Computed values

| Compound | Symmetry | Functional | Heat of formation [eV atom⁻¹] |
|---|---|---|---|
| Ta5Ru6Zn | No. 65 | r²SCAN | -0.42 |